DFT results

TeAsI [P21/m, monoclinic], +2.4% biaxial strain in the (100) plane, other dimensions held by GW (G0W0@r²SCAN) => computed bandgap 1.48 eV
Li7TaO6 [R3, rhombohedral], +1.5% shear strain between [0001] and [11-20] by HSE06 => computed bandgap 6.12 eV
ordered Al1.5Ga2.5C3 [Pm, monoclinic] by r2SCAN => computed bandgap 0.92 eV
Cs2MoF5 [P4/mmm, tetragonal] by HSE06 => computed bandgap 3.96 eV